With r²SCAN, we obtain for RbAcS₂ (rubidium actinium sulfide) in R3̄m a ρ of 4.72 g/cm^3, a ΔE vs. competing phases of -140 meV/atom and an atomization energy per atom of 4.72 eV per atom.

With r²SCAN, we obtain for Sr₄Zn₃F₁₄ (strontium zinc fluoride) in P6̄2m a ρ of 4.79 g/cm^3, a ΔE vs. competing phases of 6 meV/atom and an atomization energy per atom of 4.67 eV per atom.

Calculations on Rb3YAs2 in Ibam with HSE yield a calculated E_g^dir of 1.29 eV.

With r2SCAN+rVV10, we obtain for KLiO (potassium lithium oxide) in Cmce an enthalpy of formation of -1.40 eV per atom.

Calculations on Y₂HfTe₅ (yttrium hafnium telluride) in C2/m with r2SCAN+rVV10 yield a ρ of 6.03 g/cm^3, a ΔE vs. competing phases of 62 meV/atom and an atomization energy per atom of 4.85 eV per atom.

Calculations on Sr₂CoSbO₆ in P1̄ with r²SCAN (remark: the magnetic order is undecided) yield a volume magnetization μ_0M of 0.00 T.

With HSE, we obtain for Cu₂ThN₂ (copper thorium nitride) in P3̄m1 a calculated E_g^dir of 1.94 eV.

Calculations on eulytine (Bi₄Si₃O₁₂) with r²SCAN yield an ε_∞ (r2SCAN) of 3.93.

With r2SCAN+rVV10, we obtain for RhTeCl in Pmmn an enthalpy of formation of -0.65 eV per atom.

With r²SCAN, we obtain for KCuZrS3 in Cmcm a magnetic moment of 0.00 μB/atom.

With r²SCAN, we obtain for LiMgRuGe (lithium magnesium ruthenium germanide) in F4̄3m a ρ of 6.01 g/cm^3, an atomization energy per atom of 3.60 eV per atom and a DOS(E_F) of 0.426 per eV per atom.

Calculations on BaCaNi₂Si₂ (barium calcium nickel silicide) in Pmc2₁ with r²SCAN yield an average volume per atom of 22.0 Å³ per atom.

Calculations on TaMo in Pm-3m with r2SCAN+rVV10 yield an average volume per atom of 16.5 Å³ per atom.

Calculations on WS2, doped with 10^20.6 cm⁻³ Nb, grown at 1100 °C with anion share 0.8 with VASP (PBEsol) yield a decimal logarithm of the hole number density per cubic centimetre of 20.60, an acceptor energy level of 0.110 eV and a supersaturation in energy terms of -0.258 eV.

Calculations on Rb2B4N4S in P63/mmc with HSE yield a calculated E_g^dir of 2.32 eV.

With r²SCAN, we obtain for Np₂N₂Se in P3̄m1 a max. atomic moment of 2.53 μ_B, a volume magnetization μ_0M of 0.00 T and an energy of the lowest non-ferromagnetic order relative to the ferromagnetic state of -49 meV per magnetic atom.